r2SCAN ΔSCF run on amorphous Al2O3 between Mo(110) electrodes, O atom (bonded to 2 Al at 1.67 to 1.70 Å with an angle of 149°; 5.4 Å into the amorphous Al2O3 from the electrode's outer plane) in a stack (remark: atoms' shifts narrowly missed their lab check; one small model of the interface; the stack has a lower, rebuilt form; the oxide's binding energies are probably too high) finished: O 1s binding energy relative to the Fermi level, calibrated to one measured line = 530.80 eV
scalar-relativistic CCSD(T) run on single gas-phase pair of neutral Mn and Tl atoms, lowest electronic state found, relative to the separated-atom limit (remark: not checked against measurements; lacks spin-orbit coupling, which matters here) finished: interatomic potential energy U(r) at r = 1.6 Å = 17.34 eV, interatomic potential energy U(r) at r = 1.8 Å = 7.806 eV, interatomic potential energy U(r) at r = 2 Å = 3.519 eV, interatomic potential energy U(r) at r = 2.2 Å = 1.346 eV, interatomic potential energy U(r) at r = 2.4 Å = 0.321 eV, interatomic potential energy U(r) at r = 2.6 Å = -0.135 eV
HSE06 on r2SCAN geometries run on amorphous In-Ga-Zn oxide (In:Ga:Zn = 4:2:3), Ga atom (bonded to 4 O at 1.82 to 1.87 Å), defect-free, quenched sample 5 (remark: such values missed their lab check; a learned potential made the glass) finished: ⁷¹Ga NMR quadrupolar coupling parameter C_Q = 13.5 MHz
RPBE//rev-vdW-DF2 run on the reaction RuH2(PF3)2* → RuH(PF3)2* + H* on Al-terminated RuAl(100) finished: Ea from the adsorbed reactant = 1.38 eV
r2SCAN+rVV10 run on BF3 adsorbed on Mo(110), with half a layer of O in threefold hollows (2×1), coverage 0.89 per nm², intact (remark: not checked against measurements) finished: Ead (negative values indicate attraction to the surface) = -0.89 eV
ωB97X-D3(BJ) run on the transition state of the gas-phase ligand exchange Ir(CH2CHCH2)(CO)3 + AlH3 → IrH(CO)3 + AlH2(CH2CHCH2), singlet path finished: Ir···C separation in the bond undergoing cleavage = 2.16 angstrom, Ir-C Mayer bond order (breaking bond) = 1.00, Al···H separation in the bond undergoing cleavage = 1.59 angstrom, Al-H Mayer bond order (breaking bond) = 0.93, length of the forming Ir–H bond = 3.27 angstrom, Mayer bond order (MBO) of the Ir–H bond being formed = 0.02
HSE run on As dangling bond (backed by one Al, one Ga and one In) near the interface of Al₂O₃ on As-terminated In₀.₅Ga₀.₅As(001), 1.0 Å into the In0.5Ga0.5As from interface 2, the lower As-terminated (001) face of In0.5Ga0.5As against Al2O3, total charge +1, reaction: As-H + H on an anion → bare As + H2 (remark: one path at one site in one model; the bonds that change differ from those named; an end point may not be fully relaxed; more than one step, with one saddle converged; the path dips below its start; a lower spin state wasn't relaxed; not checked against measurements) finished: forward barrier height = 1.33 eV
r²SCAN run on Al (space group Fm-3m), O trapped at a vacancy, vacancies in equilibrium, under 1 bar each of H2O and H2, if no compound forms (remark: not checked against measurements; beyond the dilute limit, so only a formal value) finished: log10 of the equilibrium concentration of dissolved O in atoms per host atom at 100 °C = 6.8, log10 of the equilibrium concentration of dissolved O in atoms per host atom at 400 °C = 3.2, log10 of the equilibrium concentration of dissolved O in atoms per host atom at 800 °C = 1.7
r2SCAN+rVV10 run on cristobalite-like germanium diselenide (space group I-42d, No. 122), Si substitutional on Se finished: no. of unpaired e⁻ (charge +2) = 0.0, no. of unpaired e⁻ (charge +1) = 1, no. of unpaired e⁻ (charge 0) = 0.0, no. of unpaired e⁻ (charge -1) = 1, no. of unpaired e⁻ (charge -2) = 0.0, local magnetic moment on the Si atom in charge state +1, within its PAW sphere = 0.20 Bohr magnetons
PBE0-D3(BJ)//ωB97X-D3(BJ) run on gas-phase DEA channel MoBr(CO)₂ + e⁻ → MoBr(CO)⁻ + CO (remark: not checked against measurements; a ground state's spin is unsure) finished: thermodynamic threshold energy at 0 K = -0.08 eV
HSE06 on r2SCAN geometries run on InGaZnO₄ (amorphous), Zn atom (bonded to 5 O; 3.45 Å from the defect) at interstitial H (charge +1; as a hydroxyl; nearest metals In at 2.4 Å, In at 2.7 Å, Zn at 2.8 Å, Ga at 2.8 Å and In at 2.9 Å) (remark: such values missed their lab check; a learned potential made the glass; the sign means little, as η is near 1) finished: C_Q(⁶⁷Zn) = -11.6 MHz
ωB97M-V//ωB97X-D3(BJ) run on the gas-phase dissociative electron attachment e⁻ + GeCl3Br → GeCl3⁻ + Br (remark: not checked against measurements) finished: thermodynamic threshold energy at 0 K = -0.78 eV
r²SCAN run on monoclinic HfO2 (space group P21/c), S on O's site next to interstitial N, charge -3, on the O site with 3 Hf at 2.04 to 2.14 Å (remark: such values missed their lab check, which had only other elements; the frozen core may make Hf's shifts 10 to 20% too large) finished: Hf 4f EB(defective) − EB(pristine) in the initial-state picture for an atom 6.0 Å from the defect centre = -0.63 eV
ωB97X-D3(BJ) run on gaseous Ru(CO)3(NMe3), name: tricarbonyl(trimethylamine)ruthenium finished: minimum Ru–C distance between central atom and ligand = 1.861 angstrom, longest Ru(center)–C(ligand) distance = 1.899 angstrom, Ru–N distance = 2.213 angstrom, min ∠C-Ru-C = 90 °, θ_max(C–Ru–C) = 136 °, smallest C–Ru–N bond angle = 94 °
ωB97X-D3(BJ) run on gaseous AlMe2(SiCl3)⁻, doublet, anion of: dimethyl(trichlorosilyl)aluminium finished: Hirshfeld charge of the aluminum atom = 0.11 e, net charge on each methyl ligand from Hirshfeld population analysis = -0.30 e, Hirshfeld charge on the trichlorosilyl ligand = -0.51 e, Hirshfeld atomic spin population of aluminum = 0.69, Hirshfeld fragment spin population per methyl ligand = 0.07, Hirshfeld spin population on the trichlorosilyl ligand = 0.16
B2GP-PLYP-D3(BJ)//ωB97X-D3(BJ) run on HOF → OH + F (gas phase) (remark: not checked against measurements) finished: bond dissociation energy D_0 = 1.85 eV
rev-vdW-DF2 run on adsorbed SiH₃ on Si-terminated NbSi₂(10-12) finished: Bader charge on the adsorbate (net) = -0.17 e, Δφ on adsorption at 1.53 nm² per adsorbate = -0.16 eV, highest harmonic wavenumber of the adsorbate = 2159 cm^-1
HSE06-D3(BJ)//r2SCAN+rVV10 run on clean NiO(100) slab, reaction Ni* + BCl3(g) → [1 B in Ni's place, with 1 Cl adsorbed]* + NiCl2(g) at a top Ni atom (originally bonded to 5 O), A = 1.38 nm² per surface cell (remark: not checked against measurements) finished: energy change of the conversion reaction = 0.28 eV
rev-vdW-DF2//r2SCAN+rVV10 run on non-crystalline Al₂O₃ with 7.2 surface OH groups per square nanometer, MoCl5 adsorbed on a full inhibitor layer of acetic acid (bound by AcOH + OH* → C2H3O2* + H2O; 5.4 per nm²), slab cell with a surface area of 1.11 nm² (remark: not checked against measurements; one patch of a glass that a learned potential made; the reference layer relaxed to a lower form; the slab has a lower form) finished: molecular adsorption energy (negative if bound) = -0.94 eV
LAK on r2SCAN geometries run on beta-Ga₂O₃ (C2/m) containing 1.6×10²¹ silicon atoms per cubic centimeter in place of 4.17% of its gallium atoms, r2SCAN cell dimensions of the dopant-free crystal, periodic neutral dopants on 4-coordinate sites with O ligands, local point group m, spin-orbit effects excluded (remark: the same calculation in HSE06 missed its lab check) finished: rigid-band optical effective mass of the undoped host along the a axis at the same electron density = 0.498 m₀, Drude optical mass parallel to b for the undoped host bands rigidly filled with the same number of conduction electrons = 0.478 m₀, optical effective mass perpendicular to the ab plane of the undoped host in the rigid-band approximation at the same electron concentration = 0.475 m₀
PBE0-D3(BJ) run on gas-phase reaction [InCl2(OH)]2 → 2 InCl2(OH) (remark: not checked against measurements) finished: Δ_dissH(298 K) = 211.9 kJ/mol, ΔS of reaction at T = 298 K and p = 1 bar = 204 J/(mol K)
r2SCAN on HSE06 geometries run on beta-silicon nitride (space group P6₃/m, No. 176), Ti at an interstitial site, charge 0, spin 1, about Ci symmetry, nucleus: Si with 4 N at 1.72 to 1.76 Å, 2.8 Å from the atom with the most spin, mean of 2 alike (remark: this charge is never the stable one) finished: local spin population from Voronoi analysis = 0.030 electrons
PBE0-D3(BJ)//ωB97X-D3(BJ) run on gas-phase dissociation Se(SiMe3)F → Se(SiMe3) + F (remark: not checked against measurements) finished: bond dissociation energy D_0 = 3.24 eV
HSE06 on r2SCAN geometries run on amorphous In-Ga-Zn-O (In:Ga:Zn = 1:3:2), H atom (neighbours Zn at 1.57 Å (which has 3 O); nearest O at 2.73 and 2.95 Å) at an O vacancy holding one H (charge -1; as H on metal; the missing O was bonded to 1 In, 1 Ga and 1 Zn; nearest metals Zn at 1.8 Å, In at 2.3 Å, Ga at 2.8 Å, Zn at 3.2 Å and Ga at 3.5 Å) (remark: such values missed their lab check, which had only other elements; a learned potential made the glass; metals trap two of the electrons, and in HSE06 such forms are almost never as stable as charge +1; includes a lasting rearrangement of the glass) finished: ²H QCC (C_Q) = 0.066 MHz, EFG asymmetry parameter η = 0.11